r2SCAN run on Zn8As5P in F-43m finished: states at the Fermi level = 0.35 per eV per atom
r2SCAN run on Ni4IrCu in C2/m finished: states at the Fermi level = 1.05 per eV per atom
r2SCAN run on NiPt9Cu2 in P4/mmm finished: states at the Fermi level = 0.80 per eV per atom
r2SCAN run on SrAu2Zn4 in P4_2/mnm finished: states at the Fermi level = 0.33 per eV per atom
r2SCAN run on Nb6Mo5Fe in Immm finished: states at the Fermi level = 0.58 per eV per atom
r2SCAN run on La2Au3Ga in Imm2 finished: states at the Fermi level = 0.71 per eV per atom
r2SCAN run on Pt4Cu7 in P-1 finished: states at the Fermi level = 0.47 per eV per atom
r2SCAN run on LaCu4 in I-4m2 finished: states at the Fermi level = 0.45 per eV per atom
r2SCAN run on Ti2PdZn3 in Fmmm finished: states at the Fermi level = 0.69 per eV per atom
r²SCAN+rVV10 run on Co5PdTe12 in C2/m finished: states at the Fermi level = 0.42 per eV per atom
r2SCAN run on LaRh2SnAs in P4/nmm finished: states at the Fermi level = 0.42 per eV per atom
r2SCAN run on Cr3NbS8 in R-3m finished: states at the Fermi level = 0.55 per eV per atom
r2SCAN run on Hf2PtP2 in P6_3/mmc finished: states at the Fermi level = 0.20 per eV per atom
r2SCAN run on Yb3Zn11 in Immm finished: states at the Fermi level = 0.56 per eV per atom
r2SCAN run on Pt9Ga2Sn in P4/mmm finished: states at the Fermi level = 0.51 per eV per atom
r2SCAN run on SrLaAg4 in Immm finished: states at the Fermi level = 0.77 per eV per atom
r2SCAN run on Nb4GeC2Sb in P-6m2 finished: states at the Fermi level = 0.56 per eV per atom
r2SCAN run on CaCu8Sb4 in I4/m finished: states at the Fermi level = 0.29 per eV per atom
r2SCAN run on TiPd6Al2 in C2/m finished: states at the Fermi level = 0.44 per eV per atom
r2SCAN run on Sr5Si7 in P-62m finished: states at the Fermi level = 0.23 per eV per atom
r2SCAN run on Sc2RuAu in Fm-3m finished: states at the Fermi level = 0.54 per eV per atom
r2SCAN run on Ti2VZn2 in C2/m finished: states at the Fermi level = 0.69 per eV per atom
r2SCAN run on Hf2FeRu in P4/mmm finished: states at the Fermi level = 0.26 per eV per atom
r2SCAN run on Cu3(P2O7)2 in P2_1/c finished: states at the Fermi level = 0.12 per eV per atom
r2SCAN run on LaAg3 in Pmmn finished: states at the Fermi level = 0.45 per eV per atom
r2SCAN run on Sr3Mg7Sn4 in C2/m finished: states at the Fermi level = 0.30 per eV per atom
r²SCAN+rVV10 run on Y8Te4SeS3 in R-3m finished: states at the Fermi level = 0.31 per eV per atom
r2SCAN run on KPtUS3 in Cmcm finished: states at the Fermi level = 0.43 per eV per atom
r2SCAN run on In14BiSb in Amm2 finished: states at the Fermi level = 0.42 per eV per atom
r2SCAN run on Pd2PtBi in P4/mmm finished: states at the Fermi level = 0.87 per eV per atom
r2SCAN run on Hf6RhAl2 in P-62m finished: states at the Fermi level = 0.89 per eV per atom
r2SCAN run on Co2PdGa3 in P4/mmm finished: states at the Fermi level = 0.35 per eV per atom